InGaZnO4 in the amorphous state, In atom (bonded to 6 O; 2.54 Å from the defect) at interstitial H (charge +1; as a hydroxyl; nearest metals Zn at 2.3 Å, Zn at 2.4 Å, Zn at 2.5 Å, In at 2.5 Å and In at 2.7 Å) by LAK on r2SCAN geometries (remark: such values missed their lab check, which had only other elements; a learned potential made the glass) => C_Q(¹¹⁵In) 147 MHz